Calculated properties

Re at the coincidence interface of Cu(111) with Si-terminated 3C-SiC(111), one solute atom per 0.72 nm², matched at 13:9 surface cells, rotated by 13.9°, SiC strained by -1.4% and -1.4% | RPBE (remark: the same calculation in r2SCAN missed its lab check; an idealized interface, with no sites tried inside the SiC; the conductor would break within itself first) | Rice-Wang change in the work of separation per solute atom (negative if embrittling) (solute on the Cu fracture surface): 1.04 eV
Ru replacing Ni at the Σ11 (113)[1-10] STGB in fluorite-structure NiSi2, on the Ni site under the strongest compression, 1 solute/0.72 nm² | DFT (r2SCAN) (remark: not checked against measurements) | segregation energy from a substitutional site in bulk NiSi2 (negative if bound): 0.43 eV
(0001)-oriented α-Al2O3 with a bare surface, gain peak (mostly the rock of CH3 bonded to N; the 4th highest in wavenumber of 4 such) in the infrared difference spectrum (after less before, reacting groups only, field normal to the surface, 20 cm-1 line width) of the step SiMe2(NMe2)2 → SiMe2(NMe2)* + NMe2*, 1.4 nm² surface cell | r2SCAN+rVV10 (remark: not checked against measurements; other bonds also changed, which the equation doesn't show; the product may have lower forms) | infrared intensity gained (per cell, as that of one line of the same height): 2.5 km/mol
Ni adatom formation via Ni(CH3CH(CH3)NC(CH3)NC(CH3)CH3)* → Ni* + CH3CH(CH3)NC(CH3)NC(CH3)CH3* on the Al-terminated (100) face of NiAl | harmonic transition-state theory on optB88-vdW//rev-vdW-DF2 (remark: the same calculation in rev-vdW-DF2 missed its lab check on barriers; an earlier saddle may be higher) | log10 of the forward rate constant in s⁻¹ (200 °C): 2.0 | log10 of the forward rate constant in s⁻¹ (300 °C): 3.8 | log10 of the forward rate constant in s⁻¹ (400 °C): 5.1 | log10 of the backward rate constant in s⁻¹ (300 °C, per site at unit coverages): 1.1
polar orthorhombic (Pca21) HfO2 with Ti on 12.5% of the cation sites, ε = 0% (biaxial), (111) film, Hf28Ti4O64 SQS supercell, uniform P reversal, spacer and polar layers trading places | DFT (PBEsol) (remark: not checked against measurements) | switching barrier: 57.2 meV per formula unit | energy of the reversed state relative to the start, with the dopants left in place: -0.3 meV per formula unit | spontaneous polarization (half the charge switched along c): 54.7 μC/cm²
the reaction Ni(Me-amd)2(g) + 8 N2O(g) → Ni(s) + 4 CO2(g) + 4 HCN(g) + 7 H2(g) + 8 N2(g), Me-amd: N,N'-dimethylacetamidinate | r2SCAN+rVV10//rev-vdW-DF2 (remark: this method missed its lab check, putting depositions too far uphill) | electronic reaction energy: -11.23 eV | reaction free energy with each gas at 1 bar (200 °C): -22.46 eV | reaction free energy with each gas at 1 bar (300 °C): -24.37 eV | reaction free energy with each gas at 1 bar (400 °C): -26.31 eV
amorphous Ga-Zn-O with Ga:Zn = 2:1, Ga atom (neighbours O at 1.84, 1.91, 1.91, 1.96 and 2.06 Å; nearest metal Zn at 2.82 Å; 4.31 Å from the defect) at an O vacancy holding one H (charge 0; as H on metal; the missing O was bonded to 2 Ga and 1 Zn; nearest metals Ga at 1.7 Å, Ga at 1.9 Å, Zn at 2.0 Å, Zn at 3.1 Å and Ga at 3.3 Å) | LAK on r2SCAN geometries (remark: a learned potential made the glass; it may ionize in a larger cell; this form is never the stable one in HSE06) | net s spin on the atom (in its PAW sphere): 0.005 electrons | net p spin on the atom (in its PAW sphere): 0.003 electrons | net d spin on the atom (in its PAW sphere): 0.001 electrons
gas-phase abstraction Sc(Me-amd)3 + OH → Sc(CH3NC(CH2)NCH3)(Me-amd)2 + H2O, Me-amd: N,N'-dimethylacetamidinate | ωB97M-V//ωB97X-D3(BJ) (remark: this method missed its lab check on transition metals' reaction enthalpies) | reaction enthalpy at 298 K: -84.3 kJ/mol | Gibbs energy of reaction at 100 °C and 1 bar: -93.5 kJ/mol | Gibbs energy of reaction at 200 °C and 1 bar: -96.3 kJ/mol | Gibbs energy of reaction at 300 °C and 1 bar: -99.3 kJ/mol | Gibbs energy of reaction at 400 °C and 1 bar: -102.3 kJ/mol
Co [P6_3/mmc], He in an interstitial position, ferromagnetic, 1 bar He, assuming no compound formation | RPBE (remark: not checked against measurements) | log10 of the solubility in He atoms per host atom (100 °C): -70.2 | log10 of the solubility in He atoms per host atom (400 °C): -41.4 | log10 of the solubility in He atoms per host atom (800 °C): -28.0
O diffusion in bulk Ru | DFT (r2SCAN) (remark: this method missed its lab check) | activation energy including any defect formation: 1.13 eV
the aqueous equilibrium [NbO(OH)3(H2O)2] + C2H4O2 ⇌ [NbO(C2H3O2)(OH)2(H2O)2] + H2O, ligand, in any protonation state: acetate | ωB97M-V/SMD//B3LYP-D4 with 12 explicit outer waters plus a DLPNO-CCSD(T) correction found without them (remark: not checked against measurements, and ωB97M-V/SMD's mean absolute error on binding constants is 2.5 log units) | log10 of the equilibrium constant at 25 °C: 3.1
hydroxylated monoclinic HfO2(-111) with terminal and bridging OH densities of 2.3 and 2.3 nm⁻² respectively, band of the Al-O stretch of O bonded to Al and two Hf (mixed with the skeletal bend at Hf bonded to six O; one mode per cell) at the reacting site after the step O-H* + AlEt3 → O-AlEt2* + C2H6, 1.3 nm² surface cell | r2SCAN+rVV10 (remark: the product may have lower forms) | mean length of the stretching bonds: 1.780 Å | Cartesian force constant between the bond's two atoms (along the bond): 12.7 eV/Å² | share of the named motion in the band: 53 %
(101)-oriented alpha-cristobalite SiO2 with a silanol number of 4.9 OH/nm2 (all single silanols), reaction O-GaMe2* + AcOH → O-GaMe(OAc)* + CH4 (co-reactant's ligand exchange; following O-H* + GaMe3 → O-GaMe2* + CH4; the grafted Ga is bonded to one O and one OH of the surface), cell area 1.63 nm² | HSE06-D3(BJ)//r2SCAN+rVV10 with a ωB97M-V cluster correction (remark: not checked against measurements) | reaction energy (from the separated reactants to the separated products): -1.33 eV | reaction energy (from the separated reactants to the adsorbed products, before desorption): -1.15 eV
reconstructed, initially clean β-Si3N4(0001) surface with 5.3 adsorbed H atoms per nm², reaction 1/2 H2(g) → H(surface), 1.50 nm² supercell | RPBE//r2SCAN+rVV10 (remark: not checked against measurements; a rebuilt layer, which a real surface needn't reach; its edge-sharing tetrahedra may be unusually reactive) | mean reaction energy (from zero up to this coverage): -1.13 eV | mean reaction energy (from 4.0 per nm² up to this coverage): -0.80 eV
amorphous 2:1:2 indium-gallium-zinc oxide, O atom (neighbours Zn at 1.86 Å (which has 4 O), Zn at 1.92 Å (4 O), In at 1.99 Å (4 O); 2.61 Å from the defect) at interstitial H (charge -1; as H on metal; nearest metals Zn at 1.7 Å, Zn at 1.8 Å, In at 3.0 Å, Ga at 3.0 Å and In at 3.2 Å) | DFT (r2SCAN) (remark: not checked against measurements; a learned potential made the glass; usually not the lowest form at this charge; without the cell's charged background, about 0.2 eV higher per unit of positive charge; with the core hole its sign may differ) | initial-state O 1s binding-energy shift (relative to its element's mean in the defect-free film): -0.15 eV | initial-state O 1s binding-energy shift (relative to the same atom without the defect): -0.39 eV
TaNI3* → TaI3* + N* on ε-TaN(10-11) (N-terminated) | rev-vdW-DF2 (remark: this method missed its lab check) | activation barrier from the adsorbed reactant: 2.73 eV
bare rutile SnO2(110), ordered monolayer of the alcohol C4H10O (R-OH → RO* + H*, R = butyl, H* on a surface anion) | optB88-vdW on rev-vdW-DF2 geometries (remark: not checked against measurements; sensitive to the slab's thickness; a small difference, which magnifies errors) | reaction energy per added molecule (on going from 2.33 to 3.11 per nm², negative if favourable): -1.8 eV
h-BN [P6_3/mmc], N-on-B antisite paired with an O substitutional on N, Cs-symmetric defect with net charge 0, using measured cell parameters | hybrid DFT (HSE06) | mean distance from O to 2 B neighbours (for the defect's O): 1.375 Å | mean distance from N to 2 N neighbours (for the defect's N): 1.395 Å
Ga7AlAs8 [F-43m], interstitial Ag, an ordered alloy, in the growth that favours it most, with chemical potentials relative to the elements of 0 eV for Ag | r2SCAN with HSE06 band edges + a hydrogenic model with r2SCAN's band mass (remark: a lower state may be missing; not checked against measurements) | formation energy with Fermi level at valence band top (charge 0): 2.85 eV
bare NiSi(010), in the setting Pnma, whose b is the shortest axis, surface Ni atom (bonded to 4 Si, and to I of the adsorbate; 0.2 Å above the adsorbate-free surface's top heavy atom; one of 2 alike) beside reacted HfI4 (split into HfI2 (on Ni and Si), I (on Ni) and I (on Si)), coverage 0.89 per nm² | PBEsol ΔSCF on r2SCAN+rVV10 geometries (remark: its lab check passed, but had no case like this; the thin slab distorts; the surface is metastable, as it has a lower form; other products may be lower) | core-level Ni 2p3/2 binding-energy shift (relative to the substrate's own line): -0.81 eV
diamond(111) fully terminated by H, one per top-layer C atom, etch step (*C)2CH2 + H(g) → (*C)CH3 + *C• (H• breaking the C-C back bond; once the site has reacted with 1 H2), 0.88 nm² supercell | ωB97M-V//r2SCAN+rVV10 with a CCSD(T) cluster correction (remark: not checked against measurements; its electronic state is in doubt) | reaction energy (from the separated reactants to the product): -1.15 eV
rutile TiO2 [P4_2/mnm], Pt substitutional on Ti, charge +2, spin 1, about C1 symmetry, nucleus: Pt with 6 O at 1.91 to 1.97 Å, part of the defect, 1.91 Å from the atom with the most spin | hybrid DFT (HSE06) (remark: transition-metal guests' couplings missed their lab check; much of the isotropic part may be the PAW potential's error; the orbital term is left out, and may be large) | isotropic ¹⁹⁵Pt hyperfine coupling a: -482 MHz
zinc-blende AlAs [F-43m], Cr on Al's site, in its lowest form at each charge | hybrid DFT (HSE06) (remark: not checked against measurements) | change in formation energy at a hydrostatic volume change of -1.5% (charge 0): 9 meV | change in formation energy at a hydrostatic volume change of +1.5% (charge 0): -10 meV | change in formation energy at -2% biaxial strain in the (001) plane in the most favourable orientation (charge 0): -103 meV | change in formation energy at +2% biaxial strain in the (001) plane in the most favourable orientation (charge 0): -91 meV | change in formation energy at -1% strain under uniaxial stress along [110] in the most favourable orientation (charge 0): -14 meV | change in formation energy at +1% strain under uniaxial stress along [110] in the most favourable orientation (charge 0): -54 meV
added Y atom in a-Ti37Al27C36, atom relaxed after insertion at the largest voids, unweighted mean over sites | DFT (r2SCAN) (remark: not checked against measurements; a learned potential made the glass) | solution energy (against bulk Y): -0.10 eV
aqueous-phase hydrolysis of the Si–C linkage in Si(OSiH3)2(OH)-CH3, a cluster mimicking a low-dielectric-constant organosilicate, with the assistance of NH3, 3 extra explicit H2O, [etchant] = 1 M, associative pathway | ωB97M-V/SMD//B3LYP-D4 (remark: this method missed its lab check) | Gibbs energy of the reactant complex relative to the separated reactants (25 °C): 23.1 kJ/mol | Gibbs energy of the first transition state relative to the separated reactants (Si-O forms and H transfer, 25 °C): 69.2 kJ/mol | Gibbs energy of the intermediate relative to the separated reactants (adduct, 25 °C): 60.2 kJ/mol | Gibbs energy of the second transition state relative to the separated reactants (Si-C breaks and H transfer, 25 °C): 164.6 kJ/mol | Gibbs energy of the product complex relative to the separated reactants (25 °C): -71.7 kJ/mol
In4 cluster adsorbed on monolayer MoTe2, unreacted with the surface | rev-vdW-DF2 (remark: the same calculation in r2SCAN+rVV10 missed its lab check) | energy of the heaped or upright form less the flat-lying form: 0.59 eV
zircon-type ZrSiO4, Cd substitutional on Zr, under the most favourable growth conditions for the dopant, Δμ_Cd = -1.59 eV and Δμ_Zr = -9.21 eV relative to the elemental phases | r2SCAN with HSE06 band edges + a polaron self-interaction correction (remark: not checked against measurements) | formation energy with Fermi level at valence band top (charge -1): 5.79 eV
wurtzite GaN, Ca substitutional on Ga paired with an In substitutional on Ga, charge 0, spin 1/2, about C1 symmetry, nucleus: Ga with 4 N at 1.92 to 1.98 Å, 1.98 Å from the atom with the most spin | DD-PBE0 on HSE06 geometries (remark: the isotropic part lacks core polarization) | isotropic ⁶⁹Ga hyperfine coupling a: -79.1 MHz | axial ⁶⁹Ga hyperfine coupling b (A∥ = a + 2b): -1.98 MHz
cluster of 4 Re atoms on the bare RuAl(110) surface, unreacted with the surface | RPBE (remark: the same calculation in r2SCAN+rVV10 missed its lab check) | energy of the heaped or upright form less the flat-lying form: 1.77 eV
the gas-phase oxidative addition Cu(acac) + CH3OH → CuH(CH3O)(acac), acac: acetylacetonate | PW6B95-D3(BJ)//ωB97X-D3(BJ) (remark: the same calculation in ωB97M-V missed its lab check on transition metals' reaction enthalpies; a species has a lower, rearranged form) | reaction enthalpy at 298 K: 105.4 kJ/mol
ZB GaAs, S substitutional on As paired with a Si substitutional on Ga, charge 0, atom: S with 3 Ga at 2.34 to 2.35 Å, part of the defect | DFT (r2SCAN) | Bader charge of S (ground state): -0.89 e
otherwise H-covered 3C-SiC(001)-2×1, reaction NH2* → NH* + H* (decomposition of an adsorbed fragment; the group's H moves to a surface Si atom that is bonded to its site) at the two atoms of one dimer (Si-NH2 and bare Si), 1.52 nm² cell | rev-vdW-DF2//r2SCAN+rVV10 (remark: r2SCAN+rVV10 missed its lab check on barriers; the reference surface relaxed to a lower form) | activation barrier: 2.30 eV